DFT results

According to hybrid DFT (HSE06), the complex formed by P incorporated on the N sublattice and a N self-interstitial in wurtzite gallium(III) nitride [P6₃mc, #186] (charge 0, spin 1/2, about Cs symmetry, nucleus: Ga with 4 N at 1.91 to 1.96 Å, 4.7 Å from the atom with the most spin, mean of 2 alike) (remark: the isotropic part lacks core polarization) has a principal ⁶⁹Ga hyperfine value (smallest in size) of 21.8 MHz, a principal ⁶⁹Ga hyperfine value (middle in size) of 21.9 MHz and a principal ⁶⁹Ga hyperfine value (largest in size) of 28.3 MHz.